DFT results

Crystal & Symmetry & Method & Volume [Å³/atom] \\
\hline
Se2PtS6 & C2/m & rev-vdW-DF2 & 20.8 \\